Within GGA-PBEsol, a (110) slab of CoFe [Pm-3m] (7.9-Å-thick slab) is found to have a work function of 4.98 eV.

A (10-10) slab of ZrFeSb [P6_3mc] (11.2-Å-thick slab) was studied in GAM, where its work function equals 4.00 eV.

A slab cut parallel to the (100) plane of Mo2RuNi (~8 Å slab cut parallel to {110} of the tetragonal parent structure, with Pt occupying the outermost Ni sites) was studied in r²SCAN, where its work function equals 4.65 eV.

A (101) slab of Nb4MoGe3 [I4/mcm] (11.3-Å-thick slab) was studied in r²SCAN, where its work function equals 4.06 eV.

Within LDA, a (100) slab of Ta3Mo [I4/mmm] (9.2-Å-thick slab) is found to have a work function of 4.54 eV.

A (110) slab of TiTaMoCo [F-43m] (4.3-Å-thick slab) was studied in GGA-PBEsol, where its work function equals 4.33 eV.

A (001) slab of IrNi2 [I4/mmm] (5.1-Å-thick slab) was studied in rVV10, where its work function equals 5.13 eV.

The (10-10) surface of Ti5Ru [P63/mmc] (14.1 Å film) was studied in r2SCAN-L, where its work function equals 3.80 eV.

Within GGA-PBEsol, the (10-10) surface of Cu2SnBi [P-3m1] (7.3 Å film) is found to have a work function of 4.28 eV.

The (001) surface of GaAl2PAs2 [Immm] (11.3 Å film) was studied in optB88-vdW, where its work function equals 4.67 eV.

A (010) slab of CaY5Se6 [C2/m] (12.1-Å-thick slab) was studied in BEEF-vdW, where its work function equals 3.18 eV.

A (010) slab of WGeAs [C2/m] (9.8-Å-thick slab) was studied in rev-vdW-DF2, where its work function equals 5.01 eV.